Computed values

At the DFT-PBEsol level, Sn$_2$Nb$_2$O$_7$ (space group C2/m) shows a harmonic average of the effective mass of holes over crystal directions of 0.685 m_0. At the DFT-PBEsol level, Sr3N2 (space group C2/m) (+3% uniaxial strain along [100]) shows an effective mass of electrons of 0.22 m_0.